Computed values

Compound  Space group  System  Theory  Density of states N(E) averaged over approximately EF ± 0.2 eV [states/eV per atom]
monoclinic Hf₃S₄(001) surface  C2/m  16.9-Å-thick slab  DFT (PBEsol)  0.484